According to r²SCAN, Hf2KN3 (I4/mmm) (species: K N2, start: crystal) has a relative mass loss Δm/m_0 for full K removal of 8.9 % and a total mass fraction releasable as N2 of 9.6 %.